DFT results

Task: estimate the r²SCAN+U result for BaCuF4 [I4/mcm].
Answer: largest spin moment within a sphere 0.78 μB and best other order less best altermagnet -0.4 meV per magnetic atom